Simulation summary

1. Ni_5/MgO(100) (clean surface), most stable flat-lying geometry: r²SCAN+rVV10 (remark: the flat form isn't level) shortest intracluster Ni–Ni distance 2.23 angstrom, d_min to surface O 1.97 angstrom, Q_Bader of the cluster -0.45 e, Hirshfeld-partitioned net spin moment on the supported cluster 4.2 Bohr magnetons, cluster/support interaction energy with the isolated cluster kept at its adsorbed geometry (positive for attraction) 4.29 eV